Crystal	Case	Theory	Remark	Ga-N distance at the transition state (a bond that the reaction breaks, shortest of 3) [Å]	Ga-N distance at the transition state (a bond that the reaction breaks, longest of 3) [Å]
pristine GaN(10-10)	etch step (*N)2(*NH)GaCl → the surface without it + GaCl(g) (GaCl leaving; once the site has reacted with 1 HCl), in-plane cell area of 0.99 nm²	r2SCAN+rVV10	it's only for a move to another site; the saddle covers only part of the step; the saddle may be that of another motion	2.11	5.14